According to r²SCAN+rVV10 with HSE06 band edges, hexagonal MoTe2(0001) with an orthorhombic InI(001) overlayer has a valence band offset ΔEv (positive if lower in MoTe2) of 0.294 eV and a conduction band offset ΔEc (positive if lower in MoTe2) of 0.502 eV.

At the r²SCAN+rVV10 level, H-phase Ti2AlN(0001) covered by cubic Pd16S7(110) shows a W_sep of 4.64 J m⁻², a shortest interatomic distance across the interface of 2.29 Å and a Φ(Pd16S7) − Φ(Ti2AlN) of 0.562 eV.